Mg4Ag3Ga [P4/mmm], Zn substituting for Ag (site 2 of 2), 1 in 12 by HSE06 (remark: doubtful) => energy of substitution 0.5 eV
CaLa2Zn3 intermetallic [P4/mmm, No. 123], substitutional cadmium impurity at the zinc site (CdZn) (next to 4 Ca and 4 La), 1 of 12 replaced by MACE-MPA-0 (machine-learned potential) => energy of substitution -0.1 eV
Ba2LaPd4Sn3 intermetallic [C222, No. 21], substitutional calcium impurity at the barium site (CaBa), 1 of 6 replaced by HSE06 => energy of substitution 0.2 eV
Cu2ZnSnS3Se [P1, No. 1], substitutional oxygen impurity at the sulfur site (OS) (site 2 of 3), 1 of 12 replaced by r2SCAN => energy of substitution -0.4 eV
Ta2Pd9Te [P4/mmm], V substituting for Ta, 1 in 4 by r2SCAN+D3(BJ) => energy of substitution 0.5 eV
KTlCl2 (potassium thallium chloride) [R3m, No. 160], substitutional barium impurity at the potassium site (BaK), 1 of 7 replaced by r2SCAN => energy of substitution -0.8 eV
YCo2P2 (yttrium cobalt phosphide) [P-3m1, No. 164], substitutional carbon impurity at the phosphorus site (CP), 1 of 12 replaced by r2SCAN+SOC (remark: doubtful: it includes the strain energy of another functional's geometry) => energy of substitution 2.5 eV
Mg3Sc9O2 (magnesium scandium oxide) [P-3m1, No. 164], substitutional zinc impurity at the magnesium site (ZnMg) (site 1 of 2), 1 of 6 replaced by HSE06 => energy of substitution -0.7 eV